Formula & Symmetry & Method & Remark & Formation energy referenced to the P4/nmm phases of PbO and BaO [meV/atom] \\
\hline
Ba3PbO4 & P4mm & SevenNet-0+D3(BJ) (machine-learned potential) & doubtful: the cell and its end members may not have kept one structure & -2.547 \\
Ba5Pb3O8 & I4mm & PBEsol+D3 & doubtful: it includes the strain energy of another functional's geometry & -40.01 \\